Calculated properties

amorphous indium zinc oxide with an atomic In:Zn ratio of 1:2, In atom (bonded to 5 O; 3.60 Å from the defect) at interstitial H (charge -1; as H on metal; nearest metals Zn at 1.6 Å, In at 1.8 Å, Zn at 2.3 Å, Zn at 3.3 Å and In at 3.4 Å) | LAK on r2SCAN geometries (remark: such values missed their lab check, which had only other elements; a learned potential made the glass; usually not the lowest form at this charge; the sign means little, as η is near 1) | quadrupole coupling constant C_Q of ¹¹⁵In: -140 MHz
Ta2AlC (space group P63/mmc), interstitial Sn | PBEsol on r2SCAN geometries (remark: not checked against measurements; it pushes an atom of Al off its site) | Sn defect formation energy (reference: elemental bulk Sn): 2.61 eV
tausonite (strontium titanium trioxide), As replacing O | DD-RSH-CAM | dNN(As–O) at q = +7: 1.66 Å | distance of the As atom from the lattice site, charge +7: 1.17 Å | distance of the As atom from the lattice site, charge +5: 1.97 Å
hydrolysis of the Si-Si bond in Si(SiH₃)(OH)₂-SiH₃ (a cluster model of silicon) in aqueous solution, microsolvated by 2 additional waters, in pure water, direct adduct-free channel | PBE0-D3(BJ)/SMD//B3LYP-D4 (remark: this method missed its lab check; a lower path may exist) | Gibbs energy of activation at 25 °C taken as the largest increase from the reactants or any preceding minimum: 96.1 kJ/mol | per-bond log10 TST rate (rate in s⁻¹) in water alone at T = 25 °C: -4.0
CH₃CCH/Ti₅Si₃(0001) with mixed Si/Ti termination | detailed balance with unit sticking on optB88-vdW//rev-vdW-DF2 (remark: the same calculation in rev-vdW-DF2 missed its lab check on binding energies; the program warned about an electronic state) | common logarithm of the desorption rate coefficient k_des in s⁻¹ at 200 °C: -25.8 | common logarithm of the desorption rate coefficient k_des in s⁻¹ at 300 °C: -18.1 | common logarithm of the desorption rate coefficient k_des in s⁻¹ at 400 °C: -12.8
bilayer of BiTeI (Te-Bi-I from the bottom) sliding from AbC AcB to AbC BaC stacking, site letters run upward through the stack, cations lowercase and anions uppercase | r2SCAN+rVV10 (remark: not checked against measurements) | sliding energy barrier per unit cell out of AbC AcB stacking: 18.58 meV per unit cell | ideal interlayer shear strength for sliding from AbC BaC stacking: 251 MPa
ZnO (zinc monoxide), Li–Li complex (Li(Zn)–Liᵢ), charge 0, Cs symmetry, atom: the defect's Li with the longer distance to its nearest O, with 4 O, 1 Li and 3 Zn as neighbours | DFT (r2SCAN) (remark: the structure may be metastable in r2SCAN) | on-site force constant along the stiffest axis (all other atoms fixed): 9.85 eV/Å² | middle eigenvalue of the on-site force-constant matrix with all other atoms held fixed: 4.47 eV/Å² | on-site IFC (softest axis, other atoms fixed): 4.39 eV/Å²
m-HfO₂(1̄11) surface with mixed hydroxylation, 2.3 bridging and 2.3 terminal OH per nm², reaction O-H* + Cu(hfac)2 → O-Cu(hfac)* + Hhfac (first ligand exchange), 1.31 nm² simulation cell | r2SCAN+rVV10 (remark: a bond of the adsorbed molecule has already changed) | zero-point correction to E_ads before reaction: -0.01 eV
*Al(N(CH₃)₂)3Cl → *Al(N(CH₃)₂)2Cl + *N(CH₃)₂ on NiAl(100) (Al-terminated) | rev-vdW-DF2 (remark: this method puts whole depositions too far uphill) | reaction energy E_rxn, non-interacting separate adsorbates: -0.75 eV
the product complex of the gas-phase ligand exchange Co(tmeda)Cl2 + SiH(CH3)3 → CoH(tmeda)Cl + SiCl(CH3)3, quartet; tmeda: tetramethylethylenediamine | ωB97X-D3(BJ) | silicon–chlorine distance for the bond that the reaction forms: 2.10 Å | bond order (Mayer) of the Si–Cl bond formed on going from reactants to products: 0.98
(Li, Si) co-doped layered hexagonal GaN with 4.17% Li and 8.33% Si on the cation sites, layers held flat, no applied stress, one SQS realization with cell contents Ga₄₂Si₄Li₂N₄₈ | r2SCAN+rVV10 | effective coordination number around Ga: 3.6 | average first-shell bond length of Ga: 1.941 Å | effective coordination number around Si: 3.9 | average first-shell bond length of Si: 1.805 Å | effective coordination number around Li: 3.4 | average first-shell bond length of Li: 2.001 Å
AlP (F-43m) with Se on 6.25% of the P sites (1.5×10²¹ cm⁻³), periodic array of neutral dopants, at the undoped r2SCAN lattice, no spin-orbit coupling | LAK on r2SCAN geometries (remark: the same calculation in HSE06 missed its lab check) | εF − εv: 2.895 eV | optical (conductivity) effective mass of electrons: 0.472 mₑ | unscreened free-carrier plasma energy: 2.11 eV
GaN (gallium mononitride) (space group P6₃mc), iron on the gallium sublattice at a threading edge dislocation with b = 1/3⟨11-20⟩, Burgers vector 1/3⟨11-20⟩, line along [0001], glide plane (1-100), core structure: 8 ring, one defect per 10.4 Å of line | HSE06 on r2SCAN geometries (remark: not checked against measurements) | equilibrium charge state q at the dislocation core for EF = E_VBM + Eg/2: 0.00 e | stable q (bulk site, EF − EV = Eg/2): 0.00 e | charge transition level ε(+1/0) at the dislocation core, relative to the bulk VBM: 0.92 eV | charge transition level ε(0/-1) at the dislocation core, relative to the bulk VBM: 1.95 eV | ε(0/-1) − E_VBM in the bulk: 2.73 eV
clean Si(001)-2×1, strained by +1.5% in its plane, reaction SiH3CH3(g) → SiH2CH3* + H* (dissociative adsorption) at the two atoms of one dimer (bare Si and bare Si), 2.44 nm² cell | r2SCAN+rVV10 (remark: not checked against measurements) | adsorption energy of the reactant before it reacts (negative values mean binding): -0.64 eV
ordered Hf₀.₅Zr₀.₅O₂ (space group Pc), C–Ga complex (C(O)–Ga(Hf)), polar orthorhombic phase, Hf and Zr in alternate (001) planes, charge 0, spin 1/2, on the O site with 2 Hf and 1 Zr at a mean 2.11 Å, about C1 symmetry, nucleus: O with 2 Zr at 2.03 to 2.16 Å and 1 Hf at 2.07 Å, 2.7 Å from the atom with the most spin | hybrid DFT (HSE06) (remark: this charge is never the stable one) | atomic p spin population ρp (PAW sphere): 0.022 electrons
initially bare Ir(100), after adsorbing 3.4 I per nm², reaction HI(g) → I(surface) + 1/2 H2(g), 1.18 nm² cell | rev-vdW-DF2//r2SCAN+rVV10 (remark: r2SCAN+rVV10 missed its lab check) | avg. reaction energy, zero to current coverage: -2.31 eV
TaSi2 (space group P6222), Bi on Si's site, rich limits set by the pure elements or spontaneous vacancies, ignoring other compounds | PBEsol on r2SCAN geometries (remark: not checked against measurements) | dissolution energy of Bi from bulk Bi (Ta-rich): 2.52 eV | dissolution energy of Bi from bulk Bi (Si-rich): 3.39 eV
Ru (elemental ruthenium) (space group P6₃/mmc), W impurity on the (0001) surface, dense-packed B step with triangular microfacets, non-reconstructed (011̄9) vicinal with an A-B-A-B step sequence and 10.5 Å mean step spacing, W_Ru substitution at the step edge, one every 8.1 Å of step | DFT-PBEsol | vertical position with respect to the bulk-terminated step edge (positive upward): -0.13 Å | in-plane offset Δx from the unrelaxed step edge in the step-down direction: -0.08 Å | nearest W–Ru separation: 2.48 Å
intermediate in the aqueous cleavage of the Si-C bond of Si(OH)3-CH3 (a cluster model of a low-k organosilicate) by HF, 2 further explicit waters, etchant at 1 mol/L, associative path; at this point: adduct | B3LYP-D4/C-PCM | internuclear distance of the scissile Si–C bond to the leaving group: 1.874 Å | interatomic distance between Si and F in the new bond: 1.779 Å | bond angle between the newly attached and departing groups: 91 deg
amorphous In-Ga-Zn oxide (In:Ga:Zn = 5:1:6), In atom (neighbours O at 2.08, 2.10, 2.18 and 2.35 Å; H at 1.78 Å; nearest metal Zn at 3.07 Å; 1.78 Å from the defect) at an O vacancy with one H 2.7 Å away (charge 0; as H on metal; the missing O was bonded to 2 In and 2 Zn; the metals nearest to the vacant site are In at 2.0 Å, Zn at 2.0 Å, In at 2.2 Å, Zn at 2.7 Å and Ga at 3.6 Å) | LAK on r2SCAN geometries (remark: a learned potential made the glass; this form is never the stable one in HSE06) | s-channel spin population in the atom's projector augmented-wave sphere: -0.005 electrons | p-electron spin moment of the atom within its PAW sphere: 0.003 electrons | d spin density integrated over the atom's PAW sphere: 0.008 electrons
GaAs (gallium monoarsenide), As self-interstitial, spin-polarized, total moment 1 μB at charge state 0 and 0 μB at charge state -1, not the lowest-energy structure but a metastable one at charge state 0 | DD-r2SCAN | configuration-coordinate difference ΔQ between the q = 0 and q = -1 equilibrium geometries: 8.03 amu^½ Å | maximum displacement of any atom between the q = 0 and q = -1 geometries: 0.37 Å
rutile SnO2 (space group P42/mnm), In on Sn's site next to Sb on Sn's site, charge +1, spin 1/2, about Cs symmetry, nucleus: Sb with 6 O at 1.96 to 2.01 Å, part of the defect, 5.08 Å from the atom with the most spin | hybrid DFT (HSE06) (remark: the isotropic part lacks core polarization) | A_iso(¹²¹Sb): -0.15 MHz | axial hyperfine parameter b of ¹²¹Sb (A∥ = A_iso + 2b): 0.14 MHz
(Mg, Zr) co-doped layered hexagonal AlN with 8.33% Mg and 8.33% Zr on the cation sites, layers held flat, in-plane lattice fixed to that of wurtzite (0001) at +1% biaxial strain, one Al₄₀Mg₄Zr₄N₄₈ special quasirandom structure | DFT (r2SCAN) (remark: the same calculation in HSE06 missed its lab check) | calculated band gap (counting any defect levels): 2.02 eV
WS₂ (tungsten(IV) sulfide), W recoil, 2H structure, 6-fold S coordination, 150 atoms per simulation cell, 0 K, r2SCAN+rVV10 lattice, initial velocity ≈3° from [0001] and 48° from one of the atom's outgoing bond vectors, along a line missing the S 4.7 Å ahead by 0.2 Å, single 15.7 eV recoil event | PBEsol on r2SCAN geometries (remark: not checked against measurements; run without spin, though a magnetic state lies lower) | stored energy of the relaxed damage: 8.10 eV